At the HSE06 level, kesterite SnZnCu2S4 shows a calculated band gap of 1.34 eV. At the an optimally tuned hybrid level, olivine-type Mg2SiS4 in Pnma shows a calculated band gap of 4.89 eV. According to r²SCAN, SnZnTl2Te4 in I-42m, No. 121 has a calculated band gap of 0.75 eV. At the HSE06 level, CoBa2O3 in Immm, No. 71 shows a calculated band gap of 2.25 eV.